r2SCAN run on VTiSi [P4/nmm] finished: lattice constant a = 3.530 Å, lattice constant c = 6.940 Å, density = 4.873 g/cm³, mean distance to the nearest neighbour = 2.540 Å, mean distance from Ti to its 5 nearest neighbours = 2.595 Å
PBEsol run on Sn5Ge6Si5 [P1], neutral vacant tin site (site 1 of 5), 32-atom supercell, referenced to the pure elements (remark: doubtful) finished: defect formation energy = 2.07 eV